Simulation summary

NaCuNb2S4 [R-3m] / a learned potential, on slabs that it relaxed and DFT didn't / area fraction of the dominant facet family in the Wulff shape (MLIP-relaxed slabs, no DFT relaxation): 30 % / equilibrium morphology elongation (slabs optimised with an ML potential, not with DFT): 1 / sphericity of the equilibrium crystal shape from slabs relaxed with a machine-learning potential rather than DFT: 0.93